Simulation summary

compound & space group & functional & result \\
\hline
BaPd2S4 & P21/m & r2SCAN meta-GGA & per-axis u$_{rms}$ of S at T = 0 K 5.2 pm; per-axis u$_{rms}$ of S at T = 300 K 10.3 pm; per-axis u$_{rms}$ of Pd at T = 0 K 3.8 pm; per-axis u$_{rms}$ of Pd at T = 300 K 9.4 pm; per-axis u$_{rms}$ of Ba at T = 0 K 4.3 pm; per-axis u$_{rms}$ of Ba at T = 300 K 11.9 pm \\
cubic CdZn$_{3}$Te$_{4}$ & P$\bar{4}$3m & r2SCAN meta-GGA & per-axis u$_{rms}$ of Zn at T = 0 K 5.0 pm; per-axis u$_{rms}$ of Zn at T = 300 K 12.4 pm; per-axis u$_{rms}$ of Cd at T = 0 K 4.6 pm; per-axis u$_{rms}$ of Cd at T = 300 K 13.0 pm; per-axis u$_{rms}$ of Te at T = 0 K 4.0 pm; per-axis u$_{rms}$ of Te at T = 300 K 10.7 pm \\
cubic In$_{7}$AlSb$_{8}$ & F$\bar{4}$3m & r2SCAN meta-GGA & per-axis u$_{rms}$ of Al at T = 0 K 5.6 pm; per-axis u$_{rms}$ of Al at T = 300 K 11.3 pm; per-axis u$_{rms}$ of In at T = 0 K 4.3 pm; per-axis u$_{rms}$ of In at T = 300 K 12.4 pm; per-axis u$_{rms}$ of Sb at T = 0 K 4.1 pm; per-axis u$_{rms}$ of Sb at T = 300 K 11.3 pm \\
tetragonal Ca$_{2}$ZnN$_{2}$ & I4/mmm & r2SCAN meta-GGA & per-axis u$_{rms}$ of N at T = 0 K 6.0 pm; per-axis u$_{rms}$ of N at T = 300 K 8.7 pm; per-axis u$_{rms}$ of Ca at T = 0 K 4.7 pm; per-axis u$_{rms}$ of Ca at T = 300 K 8.1 pm; per-axis u$_{rms}$ of Zn at T = 0 K 4.4 pm; per-axis u$_{rms}$ of Zn at T = 300 K 8.6 pm \\
Hf(AsO4)F & C2/m & r2SCAN meta-GGA & per-axis u$_{rms}$ of Hf at T = 0 K 2.8 pm; per-axis u$_{rms}$ of Hf at T = 300 K 6.0 pm \\
triclinic Hf$_{7}$ZrO$_{16}$ & P1 & r2SCAN meta-GGA & per-axis u$_{rms}$ of O at T = 0 K 5.1 pm; per-axis u$_{rms}$ of O at T = 300 K 6.8 pm; per-axis u$_{rms}$ of Zr at T = 0 K 3.1 pm; per-axis u$_{rms}$ of Zr at T = 300 K 5.3 pm; per-axis u$_{rms}$ of Hf at T = 0 K 2.6 pm; per-axis u$_{rms}$ of Hf at T = 300 K 5.2 pm \\
monoclinic Ag$_{2}$HgGeTeS$_{3}$ & Cm & r2SCAN meta-GGA & per-axis u$_{rms}$ of S at T = 0 K 5.5 pm; per-axis u$_{rms}$ of S at T = 300 K 13.9 pm; per-axis u$_{rms}$ of Ge at T = 0 K 4.3 pm; per-axis u$_{rms}$ of Ge at T = 300 K 11.2 pm; per-axis u$_{rms}$ of Ag at T = 0 K 5.7 pm; per-axis u$_{rms}$ of Ag at T = 300 K 20.1 pm \\
B1 scandium(III) nitride & - & r2SCAN meta-GGA & per-axis u$_{rms}$ of N at T = 0 K 5.1 pm; per-axis u$_{rms}$ of N at T = 300 K 6.1 pm; per-axis u$_{rms}$ of Sc at T = 0 K 3.8 pm; per-axis u$_{rms}$ of Sc at T = 300 K 5.5 pm \\
monoclinic lithium metastannate & C2/c & r2SCAN meta-GGA & per-axis u$_{rms}$ of Li at T = 0 K 9.8 pm; per-axis u$_{rms}$ of Li at T = 300 K 15.2 pm; per-axis u$_{rms}$ of O at T = 0 K 5.5 pm; per-axis u$_{rms}$ of O at T = 300 K 8.3 pm; per-axis u$_{rms}$ of Sn at T = 0 K 3.2 pm; per-axis u$_{rms}$ of Sn at T = 300 K 6.8 pm \\
monoclinic InGa$_{3}$O$_{6}$ & Cm & r2SCAN meta-GGA & per-axis u$_{rms}$ of O at T = 0 K 5.5 pm; per-axis u$_{rms}$ of O at T = 300 K 8.5 pm; per-axis u$_{rms}$ of Ga at T = 0 K 3.9 pm; per-axis u$_{rms}$ of Ga at T = 300 K 7.8 pm; per-axis u$_{rms}$ of In at T = 0 K 3.3 pm; per-axis u$_{rms}$ of In at T = 300 K 6.8 pm \\
alpha-anhydrous magnesium sulfate & - & r2SCAN meta-GGA & per-axis u$_{rms}$ of O at T = 0 K 5.7 pm; per-axis u$_{rms}$ of O at T = 300 K 8.6 pm; per-axis u$_{rms}$ of Mg at T = 0 K 5.3 pm; per-axis u$_{rms}$ of Mg at T = 300 K 8.1 pm; per-axis u$_{rms}$ of S at T = 0 K 3.9 pm; per-axis u$_{rms}$ of S at T = 300 K 6.6 pm \\
orthorhombic Cd$_{4}$Te$_{3}$Se & Pmm2 & r2SCAN meta-GGA & per-axis u$_{rms}$ of Se at T = 0 K 4.7 pm; per-axis u$_{rms}$ of Se at T = 300 K 13.5 pm; per-axis u$_{rms}$ of Cd at T = 0 K 4.9 pm; per-axis u$_{rms}$ of Cd at T = 300 K 16.0 pm; per-axis u$_{rms}$ of Te at T = 0 K 4.3 pm; per-axis u$_{rms}$ of Te at T = 300 K 13.9 pm \\
Na3In(PO4)2 & C2/m & r2SCAN meta-GGA & per-axis u$_{rms}$ of O at T = 0 K 6.0 pm; per-axis u$_{rms}$ of O at T = 300 K 9.9 pm; per-axis u$_{rms}$ of Na at T = 0 K 6.8 pm; per-axis u$_{rms}$ of Na at T = 300 K 12.5 pm; per-axis u$_{rms}$ of P at T = 0 K 4.0 pm; per-axis u$_{rms}$ of P at T = 300 K 6.9 pm \\
WSeS & P-3m1 & r2SCAN meta-GGA & per-axis u$_{rms}$ of S at T = 0 K 4.3 pm; per-axis u$_{rms}$ of S at T = 300 K 7.4 pm; per-axis u$_{rms}$ of Se at T = 0 K 3.6 pm; per-axis u$_{rms}$ of Se at T = 300 K 7.2 pm; per-axis u$_{rms}$ of W at T = 0 K 2.7 pm; per-axis u$_{rms}$ of W at T = 300 K 6.4 pm \\
tetragonal lead zirconate titanate 50/50 & I4mm & r2SCAN meta-GGA & per-axis u$_{rms}$ of O at T = 0 K 6.3 pm; per-axis u$_{rms}$ of O at T = 300 K 10.6 pm; per-axis u$_{rms}$ of Ti at T = 0 K 3.8 pm; per-axis u$_{rms}$ of Ti at T = 300 K 7.0 pm; per-axis u$_{rms}$ of Zr at T = 0 K 3.3 pm; per-axis u$_{rms}$ of Zr at T = 300 K 6.8 pm \\
cubic Mg$_{3}$ZnSe$_{4}$ & P$\bar{4}$3m & r2SCAN meta-GGA & per-axis u$_{rms}$ of Mg at T = 0 K 6.0 pm; per-axis u$_{rms}$ of Mg at T = 300 K 11.8 pm; per-axis u$_{rms}$ of Zn at T = 0 K 5.0 pm; per-axis u$_{rms}$ of Zn at T = 300 K 12.1 pm; per-axis u$_{rms}$ of Se at T = 0 K 4.5 pm; per-axis u$_{rms}$ of Se at T = 300 K 10.8 pm \\
rhombohedral In$_{6}$WO$_{12}$ & R$\bar{3}$ & r2SCAN meta-GGA & per-axis u$_{rms}$ of O at T = 0 K 5.6 pm; per-axis u$_{rms}$ of O at T = 300 K 8.2 pm; per-axis u$_{rms}$ of In at T = 0 K 3.4 pm; per-axis u$_{rms}$ of In at T = 300 K 7.0 pm; per-axis u$_{rms}$ of W at T = 0 K 2.7 pm; per-axis u$_{rms}$ of W at T = 300 K 5.8 pm \\
Ba2GeSe4 & P21/m & r2SCAN meta-GGA & per-axis u$_{rms}$ of Ge at T = 0 K 4.2 pm; per-axis u$_{rms}$ of Ge at T = 300 K 11.1 pm; per-axis u$_{rms}$ of Se at T = 0 K 4.9 pm; per-axis u$_{rms}$ of Se at T = 300 K 13.3 pm; per-axis u$_{rms}$ of Ba at T = 0 K 4.4 pm; per-axis u$_{rms}$ of Ba at T = 300 K 12.8 pm \\
Ag2MgSnS4 & I-4 & r2SCAN meta-GGA & per-axis u$_{rms}$ of Mg at T = 0 K 6.2 pm; per-axis u$_{rms}$ of Mg at T = 300 K 12.9 pm; per-axis u$_{rms}$ of S at T = 0 K 5.6 pm; per-axis u$_{rms}$ of S at T = 300 K 12.9 pm; per-axis u$_{rms}$ of Ag at T = 0 K 5.8 pm; per-axis u$_{rms}$ of Ag at T = 300 K 19.0 pm \\
InAl3As4 & P-43m & r2SCAN meta-GGA & per-axis u$_{rms}$ of Al at T = 0 K 5.2 pm; per-axis u$_{rms}$ of Al at T = 300 K 9.2 pm; per-axis u$_{rms}$ of As at T = 0 K 4.1 pm; per-axis u$_{rms}$ of As at T = 300 K 8.7 pm; per-axis u$_{rms}$ of In at T = 0 K 4.0 pm; per-axis u$_{rms}$ of In at T = 300 K 9.7 pm \\
rhombohedral MgZnTeSe & R3m & r2SCAN meta-GGA & per-axis u$_{rms}$ of Te at T = 0 K 4.0 pm; per-axis u$_{rms}$ of Te at T = 300 K 11.2 pm \\
δ-strontium metasilicate & - & r2SCAN meta-GGA & per-axis u$_{rms}$ of O at T = 0 K 5.8 pm; per-axis u$_{rms}$ of O at T = 300 K 9.9 pm; per-axis u$_{rms}$ of Si at T = 0 K 4.3 pm; per-axis u$_{rms}$ of Si at T = 300 K 8.0 pm; per-axis u$_{rms}$ of Sr at T = 0 K 4.2 pm; per-axis u$_{rms}$ of Sr at T = 300 K 9.4 pm \\
tetragonal PrCdSbO & P4/nmm & r2SCAN meta-GGA & per-axis u$_{rms}$ of O at T = 0 K 5.8 pm; per-axis u$_{rms}$ of O at T = 300 K 9.2 pm; per-axis u$_{rms}$ of Cd at T = 0 K 4.5 pm; per-axis u$_{rms}$ of Cd at T = 300 K 12.4 pm; per-axis u$_{rms}$ of Sb at T = 0 K 4.1 pm; per-axis u$_{rms}$ of Sb at T = 300 K 10.9 pm \\
orthorhombic Y$_{3}$GaO$_{6}$ & Cmc2$_{1}$ & r2SCAN meta-GGA & per-axis u$_{rms}$ of O at T = 0 K 5.4 pm; per-axis u$_{rms}$ of O at T = 300 K 7.6 pm; per-axis u$_{rms}$ of Ga at T = 0 K 3.6 pm; per-axis u$_{rms}$ of Ga at T = 300 K 6.6 pm; per-axis u$_{rms}$ of Y at T = 0 K 3.4 pm; per-axis u$_{rms}$ of Y at T = 300 K 6.4 pm \\
dolomite calcium magnesium dicarbonate & - & r2SCAN meta-GGA & per-axis u$_{rms}$ of C at T = 0 K 5.1 pm; per-axis u$_{rms}$ of C at T = 300 K 7.9 pm; per-axis u$_{rms}$ of O at T = 0 K 6.0 pm; per-axis u$_{rms}$ of O at T = 300 K 9.7 pm; per-axis u$_{rms}$ of Mg at T = 0 K 5.1 pm; per-axis u$_{rms}$ of Mg at T = 300 K 8.1 pm \\
Cd7ZnTe8 & F-43m & r2SCAN meta-GGA & per-axis u$_{rms}$ of Zn at T = 0 K 5.3 pm; per-axis u$_{rms}$ of Zn at T = 300 K 14.1 pm; per-axis u$_{rms}$ of Cd at T = 0 K 4.8 pm; per-axis u$_{rms}$ of Cd at T = 300 K 15.1 pm; per-axis u$_{rms}$ of Te at T = 0 K 4.2 pm; per-axis u$_{rms}$ of Te at T = 300 K 12.8 pm \\
orthorhombic CdZn$_{4}$Se$_{4}$S & Imm2 & r2SCAN meta-GGA & per-axis u$_{rms}$ of S at T = 0 K 5.1 pm; per-axis u$_{rms}$ of S at T = 300 K 10.6 pm; per-axis u$_{rms}$ of Zn at T = 0 K 4.9 pm; per-axis u$_{rms}$ of Zn at T = 300 K 11.6 pm; per-axis u$_{rms}$ of Se at T = 0 K 4.2 pm; per-axis u$_{rms}$ of Se at T = 300 K 10.1 pm \\
MgZn3S4 & P-43m & r2SCAN meta-GGA & per-axis u$_{rms}$ of Mg at T = 0 K 5.8 pm; per-axis u$_{rms}$ of Mg at T = 300 K 10.3 pm; per-axis u$_{rms}$ of S at T = 0 K 5.0 pm; per-axis u$_{rms}$ of S at T = 300 K 9.1 pm; per-axis u$_{rms}$ of Zn at T = 0 K 4.7 pm; per-axis u$_{rms}$ of Zn at T = 300 K 10.3 pm \\
clinoenstatite-type magnesium metagermanate & - & r2SCAN meta-GGA & per-axis u$_{rms}$ of O at T = 0 K 5.3 pm; per-axis u$_{rms}$ of O at T = 300 K 7.5 pm; per-axis u$_{rms}$ of Mg at T = 0 K 5.0 pm; per-axis u$_{rms}$ of Mg at T = 300 K 7.3 pm; per-axis u$_{rms}$ of Ge at T = 0 K 3.4 pm; per-axis u$_{rms}$ of Ge at T = 300 K 6.1 pm \\
BaSi7P10 & P1 & r2SCAN meta-GGA & per-axis u$_{rms}$ of Si at T = 0 K 4.9 pm; per-axis u$_{rms}$ of Si at T = 300 K 8.2 pm; per-axis u$_{rms}$ of P at T = 0 K 5.0 pm; per-axis u$_{rms}$ of P at T = 300 K 8.5 pm; per-axis u$_{rms}$ of Ba at T = 0 K 4.5 pm; per-axis u$_{rms}$ of Ba at T = 300 K 12.1 pm \\
rhombohedral Al$_{6}$Ge$_{5}$ & R$\bar{3}$c & r2SCAN meta-GGA & per-axis u$_{rms}$ of Al at T = 0 K 5.8 pm; per-axis u$_{rms}$ of Al at T = 300 K 10.8 pm; per-axis u$_{rms}$ of Ge at T = 0 K 4.4 pm; per-axis u$_{rms}$ of Ge at T = 300 K 9.8 pm \\
tetragonal AgIn$_{3}$P$_{2}$Se$_{2}$ & P$\bar{4}$m2 & r2SCAN meta-GGA & per-axis u$_{rms}$ of P at T = 0 K 5.0 pm; per-axis u$_{rms}$ of P at T = 300 K 10.2 pm; per-axis u$_{rms}$ of Se at T = 0 K 4.7 pm; per-axis u$_{rms}$ of Se at T = 300 K 13.9 pm; per-axis u$_{rms}$ of Ag at T = 0 K 5.9 pm; per-axis u$_{rms}$ of Ag at T = 300 K 21.8 pm \\